Simulation summary

Hf2Sb3 (P4/nmm) by r2SCAN+rVV10, from the Fermi surface => mean plasma frequency 3.62 eV
Tm11S14 (P-1) by r2SCAN, from the Fermi surface => mean plasma frequency 3.39 eV
tin monophosphide (P-3m1) by r2SCAN, from the Fermi surface => mean plasma frequency 1.91 eV
yttrium monotelluride (P6_3/mmc) by r2SCAN+rVV10, from the Fermi surface => mean plasma frequency 3.50 eV